We ran r²SCAN on Zr₂Te [P6₃/mmc] and found that its bulk modulus is 96 GPa.
We ran MACE-MPA-0 (machine-learned potential) on ScYAl2O6 [P-3m1] and found that its bulk modulus is 174 GPa.
We ran GGA-PBEsol on Co₃In₂ [P-3m1] and found that its bulk modulus is 125 GPa.
When VPdSi [Pnma] is calculated with r²SCAN (remark: doubtful), the bulk modulus is 180 GPa.
When CsRbPdC₂ [P3m1] is calculated with MACE-MPA-0 (machine-learned potential), the bulk modulus is 33 GPa.
We ran GGA-PBEsol on BaSrHgGe [F-43m] and found that its bulk modulus is 35 GPa.
When Au₂AgCu₂Zn₂ [C2/m] is calculated with GGA-PBEsol, the bulk modulus is 141 GPa.
We ran LDA on K₂PdH₆ [Fm-3m] and found that its bulk modulus is 21 GPa.
When V₂CrCu [P4/mmm] is calculated with GGA-PBEsol, the bulk modulus is 215 GPa.
When Ca₂MnO₃Br [P4/nmm] is calculated with rVV10 (remark: not the ground state), the bulk modulus is 57 GPa.
When CoAg7 [Fm-3m] (on the lattice of CoPd7) is calculated with r²SCAN (remark: doubtful), the bulk modulus is 215 GPa.
When stannous bromide (SnBr₂) [P-3m1] is calculated with rev-vdW-DF2, the bulk modulus is 16 GPa.
When W₆AgSe₈ [R-3] (constrained to the Cr₆AgSe₈ lattice) is calculated with SevenNet-l3i5 (machine-learned potential), the bulk modulus is 99 GPa.
When dizirconium silicide (Zr₂Si) [P4/nmm] is calculated with PET-MAD-S 1.6 (machine-learned potential), the bulk modulus is 110 GPa.
When thallium lead iodide (TlPbI₃) [Pnma] is calculated with PET-MAD-S 1.6 (machine-learned potential), the bulk modulus is 16 GPa.
When Hg₃ZnSe₃Te [Pmm2] is calculated with MACE-MPA-0 (machine-learned potential), the bulk modulus is 41 GPa.